Simulation summary

crystal & symmetry & case & method & remark & energy of substitution [eV] \\
\hline
SnSi$_{6}$Ge$_{7}$ & Cm, monoclinic & Ge-site Bi (site 7 of 7), 1/21 substitution & PET-OMAD-S (machine-learned potential) & - & 1.3 \\
Au$_{2}$Pd$_{3}$Sn$_{2}$ & C2/m, monoclinic & Au-site Cd, 1/8 substitution & DFT (LDA) & doubtful: it includes the strain energy of another functional's geometry & -0.1 \\
Sc$_{2}$Ir$_{3}$Ga & P-3m1, trigonal & Ga-site In, 1/6 substitution & DFT-HSE06 & - & 0.7 \\
Pt$_{2}$CuAl$_{3}$ & P-4m2, tetragonal & Al-site Ge (next to 4 Pt), 1/12 substitution & optPBE-vdW & doubtful: it includes the strain energy of another functional's geometry & 1.0 \\
V$_{2}$MoIr & Fm-3m, cubic & Ir-site Ni, 1/8 substitution & DFT-HSE06 & doubtful & -0.4 \\
CaAgRhH6 & F-43m & Ni substituting for Rh, 1 in 4 & DFT-PBEsol & - & 1.8 \\
Ni9In2Sn & P4/mmm & Pd substituting for Ni (site 1 of 4), 1 in 36 & MACE-MPA-0 (machine-learned potential) & - & -0.2 \\
NbMo$_{3}$Se$_{4}$Te$_{4}$ & P3m1, trigonal & Mo-site vanadium (next to 6 Se), 1/9 substitution & DFT (LDA) & doubtful: it includes the strain energy of another functional's geometry & -0.1 \\
BaZrAs$_{2}$O$_{8}$ & P-3, trigonal & As-site Si, 1/6 substitution & PET-OMat-S (machine-learned potential) & - & -3.3 \\
Ge$_{9}$Si$_{7}$ & Cm, monoclinic & Ge-site Al (site 8 of 9), 1/18 substitution & r2SCAN+SOC & doubtful: it includes the strain energy of another functional's geometry & 0.6 \\
Mg$_{2}$Cu$_{3}$Ga & P6$_{3}$/mmc, hexagonal & Ga-site Hg, 1/6 substitution & DFT (LDA) & doubtful: it includes the strain energy of another functional's geometry & 0.2 \\
Zr$_{4}$V$_{2}$C$_{3}$N$_{3}$ & P3m1, trigonal & vanadium-site Mo (next to 6 N), 1/6 substitution & r2SCAN+rVV10 & - & 1.3 \\